Calculations on Ga6O (#166) with r2SCAN meta-GGA yield a softest optical mode frequency at q = 0 (negative if unstable) of 59.99 cm^-1.

With PET-OMat-S (machine-learned potential), we obtain for Mg4Sn4Te3SSe4 (P1) a softest optical mode frequency at q = 0 (negative if unstable) of 12.55 cm^-1.

With DFT (PBEsol), we obtain for HfZr2N3 (#11) a softest optical mode frequency at q = 0 (negative if unstable) of 117.8 cm^-1.

Calculations on Sn2TiSSe5 (#156) with rVV10 yield a softest optical mode frequency at q = 0 (negative if unstable) of -51.85 cm^-1.

With r2SCAN meta-GGA, we obtain for Zr3SnN (Cmcm) a softest optical mode frequency at q = 0 (negative if unstable) of 97.94 cm^-1.

Calculations on TaAg5 (#123) with EAM (force field) yield a softest optical mode frequency at q = 0 (negative if unstable) of 42.05 cm^-1.

With DFT (PBEsol), we obtain for SrMgHg2In2 (#164) a softest optical mode frequency at q = 0 (negative if unstable) of 23.04 cm^-1.

With rigid-ion Morse (force field), we obtain for MgSc2SnO6 (#146) a softest optical mode frequency at q = 0 (negative if unstable) of 205.0 cm^-1.

Calculations on AlAsSSe3 (#1) with MACE-MPA-0+D3(BJ) (machine-learned potential) yield a softest optical mode frequency at q = 0 (negative if unstable) of 53.74 cm^-1.

Calculations on CdSiH6 (#148) with PET-MAD-S 1.6 (machine-learned potential) yield a softest optical mode frequency at q = 0 (negative if unstable) of 197.6 cm^-1.

Calculations on PdNi6 (#166) with EAM (force field) yield a softest optical mode frequency at q = 0 (negative if unstable) of 53.65 cm^-1.

With rev-vdW-DF2, we obtain for Zn2Ga2S2Se3 (#164) a softest optical mode frequency at q = 0 (negative if unstable) of -62.63 cm^-1.

With SevenNet-l3i5 (machine-learned potential), we obtain for Pd2Ag3 (#166) a softest optical mode frequency at q = 0 (negative if unstable) of 45.51 cm^-1.

Calculations on CuPt-ordered Ga2PAs (#160) (at 1 GPa) with r2SCAN meta-GGA yield a softest optical mode frequency at q = 0 (negative if unstable) of 72.68 cm^-1.

Calculations on Ba2PtCuSb2 (P-6m2) with r2SCAN meta-GGA yield a softest optical mode frequency at q = 0 (negative if unstable) of 42.42 cm^-1.

With BEEF-vdW, we obtain for CoCuIn (#107) a softest optical mode frequency at q = 0 (negative if unstable) of 143.8 cm^-1.